Computed values

Task: estimate the DFT-HSE06 result for Hf<sub>2</sub>SnSb<sub>3</sub> (P-4m2, no. 115) (+1.5% (100) biaxial strain).
Answer: calculated bandgap energy 0.00 eV

Task: estimate the MGGAC result for MgZn<sub>2</sub>SSe<sub>2</sub> (Imm2, no. 44).
Answer: calculated bandgap energy 3.12 eV

Task: estimate the MN15 result for CaLa<sub>2</sub>Se<sub>4</sub> (Fd-3m, no. 227).
Answer: calculated bandgap energy 4.26 eV

Q: What does PBEsol0 give for Si<sub>2</sub>CSn (Fmm2, no. 42) (+3.6% (001) biaxial strain) (remark: doubtful)?
A: The calculated bandgap energy is 0.99 eV.

Task: estimate the PBE0 result for bromine monochloride (Cmcm, no. 63) (-1% (100) biaxial strain).
Answer: calculated bandgap energy 3.97 eV

Q: What does r²SCAN+rVV10+SOC give for Mg<sub>2</sub>SnPbS<sub>2</sub>Se<sub>2</sub> (Cm, no. 8)?
A: The calculated bandgap energy is 1.06 eV.

Task: estimate the DFT-HSE06 result for zirconium germanate (Cmmm, no. 65) ((001) biaxial strain, ε<sub>∥</sub> = +3%, ε<sub>⊥</sub> = 0).
Answer: calculated bandgap energy 2.86 eV

Q: What does HISS give for TiRu<sub>2</sub>Al<sub>3</sub> (P4/mmm, no. 123) (lattice fixed to that of TiCo<sub>2</sub>Al<sub>3</sub>)?
A: The calculated bandgap energy is 0.00 eV.

Task: estimate the DFT-r2SCAN result for Nb<sub>4</sub>Ti<sub>3</sub>Mo<sub>2</sub> (P-3m1, no. 164).
Answer: calculated bandgap energy 0.00 eV

Q: What does HLE17 give for calcium zirconate (R-3c, no. 167)?
A: The calculated bandgap energy is 4.34 eV.

Q: What does r²SCAN+D3(BJ)-ATM give for NbS<sub>2</sub>Br<sub>2</sub> (P-1, no. 2)?
A: The calculated bandgap energy is 1.72 eV.

Q: What does TASK give for BeZnTe<sub>2</sub> (P-4m2, no. 115) (uniaxial strain ∥ [110]: +1.6%)?
A: The calculated bandgap energy is 2.68 eV.

Q: What does DFT-HSE06 give for MgCd<sub>5</sub>S<sub>2</sub>Te<sub>4</sub> (P3m1, no. 156) (at 6 GPa)?
A: The calculated bandgap energy is 1.14 eV.

Task: estimate the DFT-r2SCAN result for CdSnSb2 (I-42d) (+2.4% biaxial strain in the (100) plane, other dimensions held).
Answer: calculated bandgap energy 0.00 eV

Task: estimate the DFT (LDA) result for Cs<sub>2</sub>CaH<sub>2</sub>F<sub>2</sub> (I4/mmm, no. 139) (at 2 GPa).
Answer: calculated bandgap energy 3.11 eV

Q: What does MS-B86bl give for Zn<sub>3</sub>Cd (Pm-3m, no. 221)?
A: The calculated bandgap energy is 0.00 eV.

Task: estimate the DFT (LDA) result for K<sub>2</sub>HfCl<sub>2</sub>I<sub>4</sub> (C2/m, no. 12) (uniaxial strain ∥ [001]: -2.4%).
Answer: calculated bandgap energy 2.02 eV

Q: What does DD-RSH-CAM+SOC give for RbNaH2Cl4 (I422)?
A: The calculated bandgap energy is 8.37 eV.

Task: estimate the HSE12s result for Nb<sub>8</sub>AsP<sub>7</sub> (Cmm2, no. 35) ((010) biaxial strain, ε<sub>∥</sub> = +1.6%, ε<sub>⊥</sub> = 0).
Answer: calculated bandgap energy 0.00 eV

Task: estimate the HSE03 result for ScInS<sub>2</sub> (P6<sub>3</sub>/mmc, no. 194).
Answer: calculated bandgap energy 0.79 eV

Task: estimate the DFT-HSE06 result for HfZrInN (P-3m1, no. 164).
Answer: calculated bandgap energy 0.00 eV

Task: estimate the DFT-HSE06 result for YRhTe (F-43m) (on the lattice of ScRhTe).
Answer: calculated bandgap energy 1.18 eV

Q: What does HSE12s give for YAgNiB<sub>2</sub>C (I-4m2, no. 119)?
A: The calculated bandgap energy is 0.00 eV.

Q: What does PBEsol+D3(BJ)+U give for AgHgAsO4 (No. 82) (remark: doubtful: the gap is so narrow that the bands may be crossed or inverted)?
A: The calculated bandgap energy is 0.14 eV.